When CH3OH* → CH3O* + H* on Ru(0001) already carrying 2.0 × 10¹⁴ CH2CHCHCH2/cm² (1.02 nm² cell) is calculated with harmonic transition-state theory on r2SCAN+rVV10//rev-vdW-DF2 (remark: the same calculation in rev-vdW-DF2 missed its lab check on clean surfaces' barriers; any barrier to entering the layer is left out), the log10 of the probability of reaction per impinging gas molecule at 300 °C, provided the layer does not block it is -1.0.